DFT results

γ-lead tetragermanate by r2SCAN (remark: without LO-TO splitting) -> top optical phonon 918 cm-1